Simulation summary

Task: estimate the PW91 result for ordered W0.5Mo0.5N [P-3m1].
Answer: density of states N(E) averaged over approximately EF ± 0.2 eV 0.437 states/eV per atom and Fermi-surface average of vF 7.353 10⁵ m/s

Task: estimate the WC result for Y2RuFeSi2 [P-4m2].
Answer: density of states N(E) averaged over approximately EF ± 0.2 eV 0.813 states/eV per atom

Task: estimate the revPBE result for HfTaCSi [R3m].
Answer: density of states N(E) averaged over approximately EF ± 0.2 eV 0.599 states/eV per atom and Fermi-surface average of vF 4.299 10⁵ m/s

Task: estimate the r2SCAN meta-GGA result for ScRh3B [Pm-3m] (remark: doubtful: the average over energy may be far from the value at the Fermi level itself, and can even change the other way).
Answer: density of states N(E) averaged over approximately EF ± 0.2 eV 0.621 states/eV per atom